Simulation summary

At the DFT-PBE level, tetragonal HfZrSi2O8 in I-4m2 (remark: doubtful) shows an electron effective mass of 2.12 m_e.